Computed values

* ⅓ H + ⅓ I + ⅓ SH on Si(111) at −2.5% strain: GGA-PBEsol ΔE of the grafting reaction -0.379 eV per site
* F on Si(111): GGA-PBEsol ΔE of the grafting reaction -0.794 eV per site
* (111) surface of diamond strained by +1.5% and fully terminated with equal numbers of chlorine, fluorine and hydrogen atoms: GGA-PBEsol ΔE of the grafting reaction 0.826 eV per site